Computed values

- hydrogen interstitial close to the amorphous HfO$_2$/amorphous InGaZn$_4$O$_7$ interface, depth of 3.9 Å in amorphous InGaZn$_4$O$_7$ from interface 2, 1 O neighbor(s) in charge state +1, 2 Zn neighbor(s) in charge state -1: DFT-HSE06 (remark: one site in one model; shallow levels aren't counted) stable charge across the gap of amorphous InGaZn4O7 1 e
- near-interface oxygen vacancy in a-Al$_2$O$_3$/a-InGaZn$_4$O$_7$, z = 5.2 Å into a-Al$_2$O$_3$ (z = 0 at interface 1), bonding neighbors: 3 Al: DFT-HSE06 (remark: one site in one model; shallow levels aren't counted; a nearby site is lower; a lower state of another sort isn't counted; includes a wider rearrangement of the stack; a lower structure may be missing) stable charge across the gap of amorphous InGaZn4O7 2 e